DFT results

According to DFT-r2SCAN, the rhombohedral Hf$_{3}$TaC$_{4}$(0001) surface (space group R$\bar{3}$m) (terminated by a half-occupied layer of Ta over C) has a surface energy σ of 4.36 J m⁻².
According to DFT-r2SCAN, the monoclinic Y$_{4}$TiO$_{4}$Se$_{4}$(20$\bar{1}$) surface (space group C2/m) (terminated by Se over Y) has a surface energy σ of 0.49 J m⁻².